crystal & space group & functional & energy separation of the spin-split valence bands [meV] & CB spin splitting [meV] \\
\hline
C$_{12}$H$_{13}$IN$_{2}$O$_{4}$ & P2$_{1}$ & r2SCAN+SOC & 0.00 & 0.00 \\